polar orthorhombic (Pca21) Hf0.5Zr0.5O2 with Te on 6.25% of the cation sites (stress-free, one quasi-random Hf15Zr15Te2O64 cell, uniform polarization reversal with the polar and spacer layers swapping roles) was studied in r2SCAN+rVV10 (remark: not checked against measurements; another path to the same state is lower), where its switching barrier equals 101.6 meV per formula unit.
Within r2SCAN with HSE06 band edges, Cl on C's site in 3C-SiC [F-43m] (remark: an unsure finite-size correction; such peaks were too low in GaN) is found to have an emission peak if radiative (hole capture at charge +2) of 1.31 eV.